Simulation summary

sample 1 of the contact of amorphous Ti0.50Si0.50 on silicon with Si replaced by B at plane 5, site 1 (4 Si neighbours) | DFT (r2SCAN) | volume change on adding the dopant: -12.1 Å³ | energy left over after taking out the dopant atom: 0.00069 eV | magnitude of the residual volume change after removing the dopant: 0.10 Å³
substitutional indium impurity at the amorphous-Ti0.62Si0.38-on-Si contact (sample 2, atomic plane 2, Si site 3, first shell of 1 Ti and 4 Si) | DFT (r2SCAN) | volume change on adding the dopant: 9.38 Å³ | energy left over after taking out the dopant atom: 5e-05 eV | magnitude of the residual volume change after removing the dopant: 0.30 Å³
a-Ti0.50Si0.50/Si contact sample #3 with Si-site Ga in the film (site #1, neighbors 4 × Ti, 3 × Si) | DFT (r2SCAN) | volume change on adding the dopant: 1.99 Å³ | energy left over after taking out the dopant atom: 0.021 eV | magnitude of the residual volume change after removing the dopant: 0.97 Å³
Si0.5Ge0.5 contacted by amorphous Ti0.33(Si,Ge)0.67 (sample 3) with P in place of Ge at site 3 of plane 3 (neighboring atoms: 3 Ge, 1 Si) | DFT (r2SCAN) | volume change on adding the dopant: -3.53 Å³ | energy left over after taking out the dopant atom: 0.00074 eV | magnitude of the residual volume change after removing the dopant: 0.072 Å³
sample 2 of the contact of amorphous Ti0.33Si0.67 on silicon with Si replaced by P at plane 1, site 2 (4 Si neighbours) | DFT (r2SCAN) | volume change on adding the dopant: -0.423 Å³ | energy left over after taking out the dopant atom: 0.00039 eV | magnitude of the residual volume change after removing the dopant: 0.078 Å³
Sn in a void on the film side of the a-Ti0.50Si0.50/Si interface (wide sample 7, site 2, coordinated by 3 Ti and 6 Si) | DFT (r2SCAN) | volume change on adding the dopant: 22.1 Å³ | energy left over after taking out the dopant atom: 0.0014 eV | magnitude of the residual volume change after removing the dopant: 0.044 Å³
Sb-doped a-Ti0.33(Si,Ge)0.67/Si0.5Ge0.5 contact (sample 2, dopant on Ge site 3 in plane 1, next to 1 Ti, 2 Ge and 1 Si) | DFT (r2SCAN) | volume change on adding the dopant: 6.00 Å³ | energy left over after taking out the dopant atom: -0.00042 eV | magnitude of the residual volume change after removing the dopant: 0.0057 Å³
sample 14 of the contact of amorphous Ti0.50Si0.50 on silicon with Si replaced by Se at plane 3, site 1 (4 Si neighbours) | DFT (r2SCAN) (remark: the film changed) | volume change on adding the dopant: 20.6 Å³ | energy left over after taking out the dopant atom: -0.086 eV | magnitude of the residual volume change after removing the dopant: 4.2 Å³